formula & functional & atoms embedded in the seed layer by exchange [%] \\
\hline
Al/Al(100) at −2% strain, 320 K and 2 ML/s & PBE hop and exchange barriers with kinetic Monte Carlo & 0.0 \\